Calculated properties

Within PBEsol, the 180° (010) wall between ferroelectric domains of Pca21 orthorhombic Hf0.5Zr0.5O2 (with the tetragonal pattern reversed and the polar layers in register, which is locally Pbca, cations ordered in planes that alternate along c, at -1% biaxial strain across the polar axis) (remark: not checked against measurements) is found to have a wall energy of -41.8 mJ/m², a barrier for the whole wall to move one step (with oxygen crossing the cation plane) of 197.9 mJ/m² and a change in polarization across the wall (with oxygen crossing the cation plane) of 132.8 μC/cm².
Within r2SCAN+rVV10, a free-standing (100) film of 4 cation layers cut from body-centred tetragonal (P42/mnm) AlN (indexed on a 5.3 × 5.3 × 3.1 Å cell, bare) (remark: not checked against measurements) is found to have a mean bond length in cation layer 1 (counted from the surface, mean of both faces) of 1.830 Å and a mean bond length in cation layer 2 (counted from the surface, mean of both faces) of 1.872 Å.
Within PBE0-D3(BJ)//ωB97X-D3(BJ), the gas-phase dissociative electron attachment e⁻ + iPrNH2 → NHiPr + H⁻ (parent molecule: isopropylamine) (remark: not checked against measurements) is found to have a thermochemical threshold energy at 0 K of 3.51 eV.
The reaction Hf(NEtMe)4 → HfC12H32N4* (in which the surface's N-Si bond parts; Hf(NEtMe)4 = tetrakis(ethylmethylamido)hafnium) on amorphous Si3N4 with 4.3 NH2 and 4.3 NH per 100 Å² of surface (2.33 nm² surface unit cell, gas-phase pressure of 10 Pa) was studied in transition-state theory on r2SCAN+rVV10 (remark: this method missed its lab check on sticking probabilities; its edge-sharing tetrahedra may be unusually reactive; one patch of a glass that a learned potential made; other bonds change too; the slab has a lower form; with estimated vibrations), where its log10 of the prefactor of the reaction from the adsorbed state in s⁻¹ (250 °C) equals 12.5 and its log10 of the rate constant of the reaction from the adsorbed state in s⁻¹ (250 °C) equals -0.9.
Within r2SCAN+rVV10, SiH4 adsorbed on GaAs(100)-(2×2), ending in As-S pairs (not dissociated, surface concentration 0.78E14 cm-2) is found to have a deformation energy of the surface of 0.00 eV, a deformation energy of the adsorbate of 0.00 eV, an interaction energy of the deformed adsorbate and surface of -0.30 eV, a nonlocal dispersion term of the adsorption energy of -0.17 eV, a zero-point energy change on adsorption of 0.03 eV and a highest harmonic wavenumber of the adsorbate of 2253 cm-1.
Within harmonic transition-state theory on optB88-vdW//rev-vdW-DF2, the reaction CH3CH2CH2CH* → CH3CH2CH2C* + H* on Al-terminated RuAl(100) (remark: the same calculation in rev-vdW-DF2 missed its lab check on barriers) is found to have a log10 of the forward rate constant in s⁻¹ (200 °C) of -1.9, a log10 of the forward rate constant in s⁻¹ (300 °C) of 0.7, a log10 of the forward rate constant in s⁻¹ (400 °C) of 2.5 and a log10 of the backward rate constant in s⁻¹ (300 °C, per site at unit coverages) of 6.0.
Within r2SCAN, a Zn atom (with a share of the trapped electrons; neighbours O at 1.94, 2.01 and 2.03 Å; nearest metal In at 2.53 Å; 4.33 Å from the defect) at interstitial H (charge -1; as a hydroxyl; nearest metals Zn at 2.6 Å, In at 2.7 Å, In at 2.7 Å, Zn at 2.9 Å and In at 2.9 Å) in amorphous In-Ga-Zn-O (In:Ga:Zn = 2:1:2) (remark: such values missed their lab check; a learned potential made the glass; it may ionize in a larger cell; metals trap two of the electrons, and in HSE06 such forms are almost never as stable as charge +1) is found to have a quadrupole coupling C_Q of ⁶⁷Zn of 15.8 MHz and a field-gradient asymmetry η of 0.41.
Within r2SCAN, interstitial H in amorphous In-Ga-Zn oxide (In:Ga:Zn = 2:2:1) (charge -1, as a hydroxyl whose O is bonded to Ga at 2.01 Å, In at 2.21 Å, In at 2.46 Å, with the next O 2.1 Å from H) (remark: a learned potential made the glass; this method's wavenumbers just missed their lab check) is found to have a harmonic O-H stretch wavenumber of 3613 cm-1, a O-H bond length of 0.971 Å and a Bader charge of H of 0.60 e.
An O atom (bonded to 3 Ga; 2.92 Å from the defect) at interstitial H (charge -1; as H on metal; nearest metals Ga at 1.7 Å, Ga at 1.8 Å, Ga at 2.6 Å, Ga at 3.2 Å and Ga at 3.4 Å) in non-crystalline Ga2O3 was studied in LAK on r2SCAN geometries (remark: such values missed their lab check; a learned potential made the glass; usually not the lowest form at this charge), where its quadrupole coupling C_Q of ¹⁷O equals 6.18 MHz.
Within r2SCAN+rVV10, wurtzite-structure Al0.67Sc0.33N with 12.5% of its cation sites occupied by La (fully relaxed, single Al26Sc16La6N48 SQS, single domain) (remark: not checked against measurements) is found to have a piezoelectric constant e33 of 2.20 C/m², a piezoelectric constant e31 of -0.71 C/m², a piezoelectric constant e15 of -0.41 C/m² and a piezoelectric constant e31,f of a clamped film of -1.97 C/m².
Within r2SCAN+rVV10, SnCl4 adsorbed on α-cristobalite SiO2(101) with 4.9 single silanols per nm² (coverage 0.61 per nm², intact) (remark: this method missed its lab check) is found to have an adsorption energy (negative if bound) of -0.65 eV.
Within LDA, polar Pca2₁ Hf0.5Zr0.5O2 with cation-site fractions of 6.25% Ca and 6.25% W (cell relaxed to zero stress, single Hf14Zr14Ca2W2O64 SQS, all units switched together via the tetragonal structure) (remark: not checked against measurements) is found to have a switching barrier of 37.1 meV per formula unit, an energy of the reversed state relative to the start, with the dopants left in place of -8.8 meV per formula unit and a spontaneous polarization (half the charge switched along c) of 55.7 μC/cm².
Within r2SCAN-D4//ωB97X-D3(BJ), the electron-impact fragmentation of SnH2F2 gas into the cation SnH2F⁺ and the atomic anion F⁻ (remark: not checked against measurements) is found to have a thermochemical threshold energy at 0 K of 9.87 eV.
Within r2SCAN+rVV10//rev-vdW-DF2, the reaction Me-amd* → CH3NC(CH3)NCH2* + H* on Ru/Si-terminated CsCl-type RuSi(110) (Me-amd: N,N'-dimethylacetamidinate) (remark: the same calculation in rev-vdW-DF2 missed its lab check) is found to have an activation barrier from the adsorbed reactant of 1.07 eV.
Within a collision-limit estimate on r2SCAN-D4//PBE0-D3(BJ), the gas-phase reaction Lu(OtBu)3 → Lu(OtBu)2 + OtBu (remark: not checked against measurements) is found to have a log10 of an upper bound on the high-pressure rate constant in s⁻¹ (200 °C) of -29.0, a log10 of an upper bound on the high-pressure rate constant in s⁻¹ (300 °C) of -20.7 and a log10 of an upper bound on the high-pressure rate constant in s⁻¹ (400 °C) of -14.8.
Within PBEsol on r2SCAN geometries, the (0001) I1 intrinsic stacking fault in gallium mononitride (GaN) [P63mc, hexagonal] (2% biaxial tensile strain in the plane) is found to have a step in an electron's potential energy across the fault (going towards the cation face) of -0.117 eV.
the aqueous scission of the germanium–oxygen bond in Ge(OH)3-OGeH3 (a molecular model for GeO2) by HF in the presence of H3O⁺ (3 additional explicit water molecules, 1 M preassociated etchant, associative pathway) was studied in LC-ωPBE-D3(BJ)/SMD//B3LYP-D4 (remark: this method missed its lab check), where its Gibbs energy of the reactant complex relative to the separated reactants (25 °C) equals 20.5 kJ/mol, its Gibbs energy of the first transition state relative to the separated reactants (Ge-F forms and 2 H transfers, 25 °C) equals 41.8 kJ/mol, its Gibbs energy of the first intermediate relative to the separated reactants (adduct, 25 °C) equals 15.1 kJ/mol, its Gibbs energy of the second transition state relative to the separated reactants (2 H transfers, 25 °C) equals 22.8 kJ/mol, its Gibbs energy of the second intermediate relative to the separated reactants (adduct, 25 °C) equals 10.5 kJ/mol and its Gibbs energy of the third transition state relative to the separated reactants (Ge-O breaks, 25 °C) equals 33.4 kJ/mol.
Within ωB97X-D3(BJ), gaseous MoCl(CO)2⁺ (triplet, cation of: dicarbonylchloromolybdenum) (remark: a ground state's spin is unsure) is found to have a Hirshfeld charge on the Mo atom of 0.79 e, a Hirshfeld charge on the Cl atom of -0.04 e, a Hirshfeld charge on each carbonyl ligand of 0.12 e, a Hirshfeld spin population on the Mo atom of 1.57, a Hirshfeld spin population on the Cl atom of 0.23 and a Hirshfeld spin population on each carbonyl ligand of 0.10.
CdHg2 [I4/mmm, tetragonal] (cell and coordinates from the r²SCAN meta-GGA) was studied in r2SCAN+SOC (remark: the lattice has imaginary phonons at 295 K in one or more functionals), where its product ρλ of resistivity and mean free path (constant mean free path, along a) equals 13.3 ×10⁻¹⁶ Ω m², its product ρλ of resistivity and mean free path (constant mean free path, along c) equals 10.4 ×10⁻¹⁶ Ω m² and its product ρλ of resistivity and mean free path (constant mean free path, from the conductivity's mean over directions) equals 12.1 ×10⁻¹⁶ Ω m².
the gas-phase reaction TiCp(OMe)3 → Ti(OMe)3 + Cp was studied in CCSD(T)//PBE0-D3(BJ) (remark: not checked against measurements), where its bond dissociation enthalpy at 298 K equals 309.9 kJ/mol.
an N dangling bond (backed by two Si) with added H near the interface of SiO2 on Si3N4 (4.4 Å into the amorphous Si3N4 from interface 1) was studied in r2SCAN (remark: one site in one model; a lower structure may be missing; not checked against measurements), where its passivation reaction energy (negative if exothermic) exchanging atoms with H2 molecules (Fermi level at mid-gap of amorphous Si3N4) equals -1.40 eV.
The reaction HF(g) → HF(surface, split or whole) on fluorinated monoclinic ZrO2(001) carrying 7.5 μ-F per nm², after 5.6 HF per nm² have adsorbed (1.07 nm² surface cell) was studied in HSE06//r2SCAN+rVV10 (remark: not checked against measurements; a rebuilt layer, which a real surface needn't reach), where its mean reaction energy (from zero up to this coverage) equals -1.18 eV and its mean reaction energy (from 3.7 per nm² up to this coverage) equals -0.92 eV.
Within rev-vdW-DF2, an ordered monolayer of the phosphonic acid C12H24F3O3P (R-PO(OH)2 → RPO3H* + ½ H2, R = 12,12,12-trifluorododecyl) on clean W(110) single-crystal surface (4.72 molecules/nm², 1 per cell) (remark: this kind of calculation missed its lab check) is found to have a monolayer thickness (from the uncoated surface's top atom to the molecules', not counting H) of 17.2 Å.
Within transition-state theory on optB88-vdW//r2SCAN+rVV10, bis(ethylcyclopentadienyl)ruthenium adsorbed on a full inhibitor layer of ethanol (bound by EtOH + OH* → C2H5O* + H2O; 5.9 per nm²) on OH-terminated amorphous HfO2 (6.7 OH nm⁻²) (1.19 nm² supercell) (remark: not checked against measurements; one patch of a glass that a learned potential made; with estimated vibrations) is found to have a Arrhenius activation energy of molecular desorption (250 °C) of 0.96 eV, a log10 of the rate constant of molecular desorption in s⁻¹ (150 °C) of 6.8, a log10 of the rate constant of molecular desorption in s⁻¹ (250 °C) of 9.0 and a log10 of the rate constant of molecular desorption in s⁻¹ (350 °C) of 10.5.
gaseous Y(OMe) (name: methoxoyttrium) was studied in CCSD(T)//ωB97X-D3(BJ) (remark: not checked against measurements), where its vertical ionization energy equals 6.13 eV and its adiabatic ionization energy equals 6.08 eV.
the gas-phase dissociation Y(vinyl)Cl2 → Y(vinyl)Cl + Cl was studied in PBE0-D3(BJ)//ωB97X-D3(BJ) (remark: not checked against measurements), where its bond dissociation energy at 0 K equals 5.30 eV.
Within PBEsol, interstitial Zr (Zr_{i}) diffusion in 4H-carborundum (path: the lowest for long-range travel within one plane, charge +4) (remark: not checked against measurements) is found to have a lowest principal value of the saddle's elastic dipole less the ground state's orientation average (positive if it expands the crystal) of -11.6 eV, a middle principal value of the saddle's elastic dipole less the ground state's orientation average (positive if it expands the crystal) of -2.2 eV and a highest principal value of the saddle's elastic dipole less the ground state's orientation average (positive if it expands the crystal) of 10.7 eV.
Within optB88-vdW//rev-vdW-DF2, the reaction chd* → cyclo[CH2CHCHCHCHCH]* + H* on N/Ti-terminated TiN(100) (chd: 1,3-cyclohexadiene) (remark: the same calculation in rev-vdW-DF2 missed its lab check) is found to have an activation barrier from the adsorbed reactant of 1.11 eV and an energy of the transition state relative to the gas-phase reactant of 0.18 eV.
C solute at the Σ9 (221)[1-10] STGB in bcc Mo (1.12 solute atoms/nm²) was studied in RPBE (remark: the same calculation in r2SCAN missed its lab check), where its segregation energy from its most stable site in bulk Mo (negative if bound) (most stable site) equals -2.04 eV.
gaseous AlHPh⁻ (singlet, anion of: hydrido(phenyl)aluminium) was studied in ωB97X-D3(BJ), where its zero-point energy equals 2.593 eV.
Within HSE06 on r2SCAN geometries, a Ga atom (bonded to 5 O; 3.34 Å from the defect) at an O vacancy holding two H (charge 0; as two H on metals; the missing O was bonded to 1 In and 2 Ga; nearest metals Ga at 1.6 Å, In at 2.2 Å, Ga at 2.5 Å, Zn at 2.9 Å and Ga at 3.6 Å) in amorphous InGaZnO4 of low density (5.53 g/cm³) (remark: such values missed their lab check; a learned potential made the glass) is found to have a quadrupole coupling C_Q of ⁷¹Ga of 20.8 MHz.
Within PBEsol + non-self-consistent spin-orbit coupling on rescaled r2SCAN geometries, an isolated 0.66 nm thick (111) slab of elemental rhodium (Rh) [Fm-3m, cubic] (3-atomic-layer-thick film) is found to have a density of states at the Fermi level of 1.54 states/(eV atom).